r2SCAN run on Ca10Sb4O3 (I4/mmm) finished: plasma frequency ω_p = 2.14 eV, root-mean-square Fermi velocity = 3.34 ×10⁵ m/s, product of resistivity and mean free path = 38.8 ×10⁻¹⁶ Ω m², lowest plasma frequency ω_p = 0.67 eV, largest intraband plasma frequency = 2.58 eV, product of resistivity and electron mean free path along the most favourable axis = 27.1 ×10⁻¹⁶ Ω m²